| Formula | Symmetry | Case | Theory | Work function φ [eV] |
|---|---|---|---|---|
| trigonal Zr10Ga6N(11-20) surface | P-31m | d_slab = 8.1 Å | DFT-r2SCAN | 4.32 |
| tetragonal SrPtCuAs2(100) surface | P4/nmm | d_slab = 8.7 Å | N12 | 3.59 |